Crystal & Symmetry & Case & Functional & mid-gap defect formation energy in the most favourable chemical-potential limit [eV] \\
\hline
tetragonal CdZnBe2Te4 & I-4, no. 82 & Sb on the Te site & the study of a defect (r2SCAN+rVV10, against HSE06's band edges, with one trapped carrier's self-interaction removed) & 0.21 \\